Simulation summary

Within r²SCAN, Nb6C3N2 (C2/m) is found to have an average nearest-neighbor distance at the 5-coordinate Nb site of 2.206 angstrom.